DFT results

Compound & Space group & System & Method & Remark & Result \\
\hline
LiTi2As3 & P-4m2 & - & PBEsol & - & elastic stiffness constant C$_{33}$ 171.0 GPa; elastic stiffness constant C$_{44}$ 24.25 GPa; polycrystalline Poisson's ratio ν (Hill average) 0.315; isotropic aggregate V$_P$ 5.405 km s⁻¹; polycrystalline shear wave velocity 2.806 km s⁻¹; Debye temperature derived from elastic moduli 372.4 K \\
Al$_2$B$_3$N$_5$ & R3m, no. 160 & under 10 GPa pressure & PET-OMat-S (machine-learned potential) & - & lattice thermal conductivity (κ$_{xx}$ + κ$_{yy}$ + κ$_{zz}$)/3 at 300 K 108.5 W m-1 K-1; κ$_L$ perpendicular to c at 300 K 130.6 W m-1 K-1; mean phonon thermal conductivity κ$_{ph}$ at 300 K, excluding phonon-isotope scattering 114.4 W m-1 K-1 \\
PdRuTi$_4$ & P4/mmm, no. 123 & - & LDA & doubtful: it includes the strain energy of another functional's geometry & ΔE$_f$ -0.5 eV/atom \\
PtBa$_4$P & P2/m, no. 10 & - & HSE06 & - & calculated energy band gap 0.0 eV \\